First-principles data

C1 N3 Nb2 Ta2 [No. 156] was studied in GGA-PBEsol, where its formation energy equals -1.1 eV/atom. A sheet of NbWS2Se2 [Cm] (1 layer) was studied in PBE+D3(BJ), where its formation energy equals -0.8 eV/atom. In3 S1 Se2 [No. 8] was studied in vdW-DF-cx (remark: doubtful: it includes the strain energy of another functional's geometry), where its formation energy equals -0.5 eV/atom. Ge3 S1 Se1 Te1 [No. 8] was studied in GGA-PBEsol, where its formation energy equals -0.2 eV/atom. Within GGA-PBE, SiGeO4 [P63mc] is found to have a formation energy of -2.1 eV/atom. C1 Ge1 Si1 Sn1 [No. 8] was studied in LDA, where its formation energy equals 0.4 eV/atom. Mo1 S2 Se1 Te1 W1 [No. 156] was studied in GGA-PBEsol (remark: doubtful: it includes the strain energy of another functional's geometry), where its formation energy equals -0.6 eV/atom. Nb3Co5Ni3 intermetallic [No. 8] was studied in GGA-PBE, where its formation energy equals -0.1 eV/atom. Within PBE+D3(BJ), germanium dioxide [No. 181] is found to have a formation energy of -1.4 eV/atom. Experimentally, GeO2 (phase not stated) has a formation enthalpy of -537.5 kJ/mol (298 K). A freestanding sheet of F4 Ge1 Sn1 [No. 4] (layer number N = 1) was studied in PET-MAD-S 1.6 (machine-learned potential) (remark: doubtful: it includes the strain energy of another functional's geometry), where its formation energy equals -2.3 eV/atom. Within PBE+D3(BJ), InAl2As3 (indium aluminum arsenide) [No. 119] (remark: doubtful: it includes the strain energy of another functional's geometry) is found to have a formation energy of -0.3 eV/atom. Br1 Hg2 P1 [No. 160] was studied in LDA, where its formation energy equals -0.2 eV/atom. Within r²SCAN, Na2CdPb intermetallic [No. 216] (remark: doubtful: it includes the strain energy of another functional's geometry) is found to have a formation energy of -0.2 eV/atom. O4 Si1 Sn1 [No. 69] was studied in SevenNet-0 (machine-learned potential), where its formation energy equals -2.0 eV/atom. Within r²SCAN, Sc3InN4 (scandium indium nitride) [No. 47] is found to have a formation energy of -1.6 eV/atom. violarite (FeNi2S4) [Fd-3m] was studied in r²SCAN (remark: doubtful: it includes the strain energy of another functional's geometry), where its formation energy equals -0.4 eV/atom. Within RPBE, PtCu2 [Immm] (remark: doubtful: it includes the strain energy of another functional's geometry) is found to have a formation energy of -0.1 eV/atom. Within GGA-PBEsol, a freestanding sheet of Bi3 S1 Sb3 Se3 Te5 is found to have a formation energy of -0.2 eV/atom. Fe2CoNi intermetallic [No. 47] was studied in GGA-PBEsol (remark: doubtful: it includes the strain energy of another functional's geometry), where its formation energy equals 0.0 eV/atom. WNi4 intermetallic [No. 87] was studied in GGA-PBE (remark: doubtful: it includes the strain energy of another functional's geometry), where its formation energy equals -0.1 eV/atom. Within PBE+D3(BJ), W3MoTe8 (tungsten molybdenum telluride) [No. 6] is found to have a formation energy of -0.1 eV/atom. Ge2 N4 Sn1 [No. 122] was studied in PET-MAD-S 1.6 (machine-learned potential), where its formation energy equals 0.0 eV/atom. Within SevenNet-l3i5+D3(BJ) (machine-learned potential), α-germanium nitride is found to have a formation energy of -0.2 eV/atom. In experiments on Ge3N4 (phase not stated), the formation enthalpy is -15.7 kcal/mol (298 K). GeSiP2 [Cm] was studied in PET-OMat-S+D3(BJ) (machine-learned potential), where its formation energy equals -0.1 eV/atom. InTe [P63/mmc] was studied in MACE-MPA-0+D3(BJ) (machine-learned potential), where its formation energy equals -0.3 eV/atom. Experiment gives InTe (I4/mcm) a formation enthalpy of -17.2 kcal/mol, or -0.373 eV/atom (298 K). Within revPBE, CsSnI2Br perovskite [No. 123] (remark: doubtful: it includes the strain energy of another functional's geometry) is found to have a formation energy of -1.1 eV/atom. orthorhombic dimolybdenum carbide was studied in GGA-PBE, where its formation energy equals -0.2 eV/atom. In experiments on it, the formation enthalpy is -52.3 kJ/mol (orthorhombic, 298 K). Within PBE+D3, chalcopyrite CuGaS2 [I-42d] (remark: doubtful: it includes the strain energy of another functional's geometry) is found to have a formation energy of -0.7 eV/atom. Within LAK, SnSi5GeC5 [Pm] (remark: doubtful: it includes the strain energy of another functional's geometry) is found to have a formation energy of 0.3 eV/atom. CuPt-ordered In2PAs was studied in r²SCAN, where its formation energy equals -0.4 eV/atom. Mo2Fe [Fmmm] was studied in GGA-PBE, where its formation energy equals 0.1 eV/atom. Re2RuPtSi2 (rhenium ruthenium platinum silicide) [No. 31] was studied in SevenNet-0 (machine-learned potential), where its formation energy equals -0.3 eV/atom.